{"compound": "manganese ditelluride (001) surface", "space_group": "No. 227", "system": "t_film = 8.2 Å", "method": "PBE", "surface energy [J/m²]": 0.31}
{"compound": "L10 NiPt", "space_group": "P4/mmm", "system": "(110) surface, 9.5 Å film", "method": "PBEsol", "surface energy [J/m²]": 2.43}